| formula | symmetry | system | functional | remark | result |
|---|---|---|---|---|---|
| RbLiHgTe2 | I-4m2 | in the CsLiHgTe2 lattice | PET-MAD-S 1.6 (machine-learned potential) | - | compression modulus 15 GPa |
| BiSe2 | C2/m | - | rev-vdW-DF2 | - | directionally averaged hole effective mass (harmonic mean) 0.219 m₀ |
| Sn3Ge2Si | P3m1 | (0001)-plane biaxial strain: +0.75% | MACE-MPA-0 (machine-learned potential) | - | atomic volume 29 Å3/atom |
| Cd3Hg2Se3Te2 | R3m | at a pressure of 4 GPa | HSE06 hybrid DFT | - | DOS near EF (about ±0.2 eV) 0.193 states/eV per atom |
| La2FeAlO6 | P4/mmm | - | DFT (PBEsol) | doubtful | formation energy -2.9 eV/atom |
| Mg3ZnO4 | Pmmm | (100)-plane biaxial strain: -1% | DFT (PBEsol) | - | E(ε) − E(0) 2.389 meV/atom; average in-plane stress (tensile positive) -3.797 GPa |
| PbSrBiSbO6 | F-43m | - | r2SCAN meta-GGA | - | calculated smallest direct gap 1.968 eV |
| SnPTe3 | P-1 | - | r2SCAN meta-GGA | - | formation energy 0.0 eV/atom |
| Co4RuNi | P-6m2 | - | DFT-LDA | - | atomic volume 11 Å3/atom |
| CdZnSe2 | Pna21 | - | PET-MAD-S 1.6 (machine-learned potential) | - | atomic volume 26 Å3/atom |
| Sr2AuAsO6 | C2/m | - | DSH | - | calculated smallest direct gap 4.329 eV |
| MgSnP2O8 | C2/m | -1% biaxial strain in the (010) plane | B3PW91 | - | calculated smallest direct gap 5.256 eV |
| Ga2Al3B3N8 | P-6m2 | - | r2SCAN+D3(BJ) | - | atomic volume 13 Å3/atom |
| Ca2VO4 | I-42d | FM state | MS2 | - | strong-absorption onset (α = 10 μm⁻¹) 4.218 eV; R at 589 nm 11.86 %; n at 589 nm 2.050; absorption index k at 589 nm 0.024; n at 193 nm 1.961; absorption index k at 193 nm 0.974 |
| Pb3HgTe4 | P1 | - | SCAN | - | effective mass of electrons 0.23 m₀ |
| Ag2Ge3 | P63/mmc | - | rVV10 | doubtful | DOS near EF (about ±0.2 eV) 0.560 states/eV per atom |